crystal  theory  K0 [GPa]  measured
GaAs  PET-OMat-S+D3(BJ) (machine-learned potential)  66  bulk modulus 75.3 GPa (293 K)